Q: What does r2SCAN ΔSCF on r2SCAN+rVV10 geometries give for a surface Hf atom (bonded to 6 O, and to O of the adsorbate; 3.0 Å below the adsorbate-free surface's top heavy atom) beside intact adsorbed H2O on a-HfO2 functionalized with OH at 6.7 groups/nm² (at a coverage of 0.84/nm²) (remark: its lab check passed, but had no case like this; one small patch, and a learned potential made the glass; its calibration, in a metal, may not carry over; less sure for a transition metal in a compound)?
A: The core-level Hf 4f7/2 binding energy (from the vacuum level of the adsorbate-free surface, calibrated to one measured line) is 20.90 eV.